Computed values

solid Zr(C7H15N2O)4 (C7H15N2O has SMILES CCN(C)C([O-])=NC(C)C), hypothetical molecular crystal built by substitution into the Hf analogue's structure, P21/c, 4 f.u. per primitive cell by r2SCAN-D4//rev-vdW-DF2 (remark: the same calculation in rev-vdW-DF2 missed its lab check on differences between like compounds) -> energy of sublimation in the static-lattice approximation 157.0 kJ/mol, sublimation enthalpy at 298 K, estimated as the static lattice energy magnitude minus 2RT 152.1 kJ/mol, static sublimation energy (D4 dispersion term only) 109.9 kJ/mol
solid Fe(C18H26Si) (C18H26Si has SMILES CC1(C)C=C[C-]([Si](C)(C)[C-]2C=CC(C)(C)C=C2)C=C1), crystal of discrete molecules packed in P21/c, 4 f.u. in the primitive cell by rev-vdW-DF2 (remark: this method missed its lab check on differences between like compounds; this functional's sublimation energies depend on the pseudopotentials) -> energy of sublimation in the static-lattice approximation 106.8 kJ/mol, sublimation enthalpy at 298 K, estimated as the static lattice energy magnitude minus 2RT 101.8 kJ/mol, E_coh (relative to isolated molecules at the in-crystal geometry) 110.1 kJ/mol, negative of the intramolecular strain energy in the crystal -3.3 kJ/mol
sublimation Zn2(C7H14NS2)4(s) → Zn2(C7H14NS2)4(g) (C7H14NS2 has SMILES CCCCN(CC)C(=S)[S-]), molecular crystal, space group Pbca, 4 formula units per primitive cell, an ordered model of a disordered crystal by r2SCAN-D4//rev-vdW-DF2 (remark: the same calculation in rev-vdW-DF2 missed its lab check on differences between like compounds) -> energy of sublimation in the static-lattice approximation 241.3 kJ/mol, sublimation enthalpy at 298 K, estimated as the static lattice energy magnitude minus 2RT 236.3 kJ/mol, static sublimation energy (D4 dispersion term only) 148.4 kJ/mol
solid Lu(hmds)(C5Me5)2, hypothetical molecular crystal built by substitution into the La analogue's structure, P-3, 6 f.u. per primitive cell by r2SCAN-D4//rev-vdW-DF2 (remark: the same calculation in rev-vdW-DF2 missed its lab check on differences between like compounds) -> energy of sublimation in the static-lattice approximation 126.3 kJ/mol, sublimation enthalpy at 298 K, estimated as the static lattice energy magnitude minus 2RT 121.3 kJ/mol, static sublimation energy (D4 dispersion term only) 94.3 kJ/mol
solid Os(C10H14)(acac)2 (C10H14 has SMILES CC1=CCC2C=CCC1C2), hypothetical molecular crystal built by substitution into the Ru analogue's structure, P21/c, 4 f.u. per primitive cell by r2SCAN-D4//rev-vdW-DF2 (remark: the same calculation in rev-vdW-DF2 missed its lab check on differences between like compounds) -> energy of sublimation in the static-lattice approximation 120.6 kJ/mol, sublimation enthalpy at 298 K, estimated as the static lattice energy magnitude minus 2RT 115.6 kJ/mol, static sublimation energy (D4 dispersion term only) 84.6 kJ/mol
sublimation Al3(C5Me5)3H6(s) → Al3(C5Me5)3H6(g), molecular crystal, space group Pna2_1, Z = 4 by PBE0-D4//rev-vdW-DF2 (remark: the same calculation in rev-vdW-DF2 missed its lab check on differences between like compounds) -> energy of sublimation in the static-lattice approximation 138.3 kJ/mol, sublimation enthalpy at 298 K, estimated as the static lattice energy magnitude minus 2RT 133.3 kJ/mol, static sublimation energy (D4 dispersion term only) 169.4 kJ/mol
solid Er(C14H26NO2)3 (C14H26NO2 has SMILES COCCN=C(C=C([O-])C(C)(C)C)C(C)(C)C), crystal of discrete molecules packed in P21/c, 4 f.u. in the primitive cell by PBE0-D4//rev-vdW-DF2 (remark: the same calculation in rev-vdW-DF2 missed its lab check on differences between like compounds) -> energy of sublimation in the static-lattice approximation 151.0 kJ/mol, sublimation enthalpy at 298 K, estimated as the static lattice energy magnitude minus 2RT 146.0 kJ/mol, static sublimation energy (D4 dispersion term only) 186.6 kJ/mol
solid Cr(C13H16)(CO)3 (C13H16 has SMILES C1=CC(Cc2ccccc2)CCC1), crystal of discrete molecules packed in P21/c, 4 f.u. in the primitive cell by PBE0-D4//rev-vdW-DF2 (remark: the same calculation in rev-vdW-DF2 missed its lab check on differences between like compounds) -> energy of sublimation in the static-lattice approximation 124.1 kJ/mol, sublimation enthalpy at 298 K, estimated as the static lattice energy magnitude minus 2RT 119.1 kJ/mol, static sublimation energy (D4 dispersion term only) 122.1 kJ/mol
solid Co(C8H15N2O)2 (C8H15N2O has SMILES CC([O-])=C(C)N=NC(C)(C)C), molecular crystal, P21212, Z = 6 (primitive cell) by r2SCAN-D4//rev-vdW-DF2 (remark: the same calculation in rev-vdW-DF2 missed its lab check on differences between like compounds) -> energy of sublimation in the static-lattice approximation 116.2 kJ/mol, sublimation enthalpy at 298 K, estimated as the static lattice energy magnitude minus 2RT 111.2 kJ/mol, static sublimation energy (D4 dispersion term only) 80.0 kJ/mol
solid Fe(C7H9O)(C5H5) (C7H9O has SMILES CC(O)c1cc[cH-]c1), crystal of discrete molecules packed in I41cd, 8 f.u. in the primitive cell by PBE0-D4//rev-vdW-DF2 (remark: the same calculation in rev-vdW-DF2 missed its lab check on differences between like compounds) -> energy of sublimation in the static-lattice approximation 100.8 kJ/mol, sublimation enthalpy at 298 K, estimated as the static lattice energy magnitude minus 2RT 95.8 kJ/mol, static sublimation energy (D4 dispersion term only) 88.7 kJ/mol
solid Ru(C15H19)2 (C15H19 has SMILES CC(C)c1c[c-](C(C)C)c2ccccc12), molecular crystal, space group P21/c, 4 formula units per primitive cell, hypothetical packing copied from the Fe analogue by r2SCAN+rVV10//rev-vdW-DF2 (remark: the same calculation in rev-vdW-DF2 missed its lab check on differences between like compounds) -> energy of sublimation in the static-lattice approximation 154.0 kJ/mol, sublimation enthalpy at 298 K, estimated as the static lattice energy magnitude minus 2RT 149.1 kJ/mol
solid Ce(C13H28N3)3 (C13H28N3 has SMILES CC(C)N=C([N-]C(C)C)N(C(C)C)C(C)C), molecular crystal, space group P21/c, 4 formula units per primitive cell by r2SCAN-D4//rev-vdW-DF2 (remark: the same calculation in rev-vdW-DF2 missed its lab check on differences between like compounds) -> energy of sublimation in the static-lattice approximation 155.6 kJ/mol, sublimation enthalpy at 298 K, estimated as the static lattice energy magnitude minus 2RT 150.6 kJ/mol, static sublimation energy (D4 dispersion term only) 123.3 kJ/mol
solid Cr(C10H15N)(CO)3 (C10H15N has SMILES CC(c1ccccc1)N(C)C), molecular crystal, P212121, Z = 4 (primitive cell) by r2SCAN+rVV10//rev-vdW-DF2 (remark: the same calculation in rev-vdW-DF2 missed its lab check on differences between like compounds) -> energy of sublimation in the static-lattice approximation 123.2 kJ/mol, enthalpy of sublimation at 298 K 117.6 kJ/mol
solid Fe(C13H19)2 (C13H19 has SMILES C=C(C)[CH-]C1=CCC2CC1C2(C)C), molecular crystal, P21, Z = 2 (primitive cell) by r2SCAN+rVV10//rev-vdW-DF2 (remark: the same calculation in rev-vdW-DF2 missed its lab check on differences between like compounds) -> energy of sublimation in the static-lattice approximation 135.6 kJ/mol, sublimation enthalpy at 298 K, estimated as the static lattice energy magnitude minus 2RT 130.7 kJ/mol
solid Sc(C13H28N3)3 (C13H28N3 has SMILES CC(C)N=C([N-]C(C)C)N(C(C)C)C(C)C), hypothetical molecular crystal built by substitution into the Ce analogue's structure, P21/c, 4 f.u. per primitive cell by PBE0-D4//rev-vdW-DF2 (remark: the same calculation in rev-vdW-DF2 missed its lab check on differences between like compounds) -> energy of sublimation in the static-lattice approximation 138.8 kJ/mol, sublimation enthalpy at 298 K, estimated as the static lattice energy magnitude minus 2RT 133.9 kJ/mol, static sublimation energy (D4 dispersion term only) 176.8 kJ/mol
direct conversion of solid HgI2 into HgI2 vapor, 8-formula-unit primitive cell of the layered I41/amd crystal by PBE0-D4//rev-vdW-DF2 (remark: the same calculation in rev-vdW-DF2 missed its lab check on differences between like compounds) -> energy of sublimation in the static-lattice approximation 98.2 kJ/mol, enthalpy of sublimation at 298 K 94.5 kJ/mol, static sublimation energy (D4 dispersion term only) 78.4 kJ/mol